Simulation summary

We ran r2SCAN+SOC on a Ge substitutional on In in InY4S2 (P21/m) (on 1 of 4 sublattice sites) (remark: doubtful: it includes the strain energy of another functional's geometry) and found that its substitutional energy is -0.48 eV. When a Ga substitutional on Si in Sr5Ge2Si (I4/mcm) (on 1 of 4 sublattice sites) is calculated with PBEsol (remark: doubtful: it relaxed to a cell whose proportions differ from the given one's by over 8%), the substitutional energy is 0.35 eV. We ran MACE-MPA-0+D3(BJ) (machine-learned potential) on P substituting for Mg in wurtzite MgTe (P63mc) (1 in 24) and found that its substitutional energy is 3.82 eV. We ran MACE-MPA-0 (machine-learned potential) on a Ni substitutional on Ru in Al3CoRu2 (P-3m1) (on 1 of 12 sublattice sites) and found that its substitutional energy is -0.05 eV.